Simulation summary

compound  space group  system  functional  computed band gap [eV]
BaScGeF  P4/nmm  +2% biaxial strain in the (110) plane  WC  0.52